First-principles data

## 2H-silicon carbide (10-10), slab thickness 16.1 Å, H-passivated
PBE+D3(BJ) results
EA: 2.38 eV

## W3Al2MoN6 (space group Cm)
PBE results
average volume per atom: 9.9 A^3/atom